Calculated properties

## gaseous P(iPr)3
PBE0-D3(BJ) results
shortest P-C distance, centre to ligand: 1.865 Å
maximum P-C distance between the central atom and its ligands: 1.876 Å
intrinsic atomic orbital partial charge on the central phosphorus: 0.47 e
Bader charge of the central P atom: 1.39 e